Formula; Space group; Case; Method; Remark; Result
cubic TaMo; Fd-3m; on the lattice of WMo; rev-vdW-DF2; -; "Poisson's ratio (Voigt–Reuss–Hill average) 0.355; longitudinal sound velocity vl (polycrystalline) 5.297 km/s; transverse elastic wave velocity in the polycrystal 2.509 km/s; Debye temperature from elastic wave velocities 334.5 K"
ZrTiN2; C2; -3% biaxial strain in the (010) plane; PET-MAD-S 1.6 (machine-learned potential); -; volume 10.5 Å3/atom
rhombohedral KCN; R3m; -; BEEF-vdW; doubtful; electron band mass 0.97 m₀
monoclinic ScO2; C2/m; -2.4% biaxial strain in the (001) plane; HSE; doubtful: the k-points may have missed a band edge, or a crossing of bands; electron band mass 1.34 m₀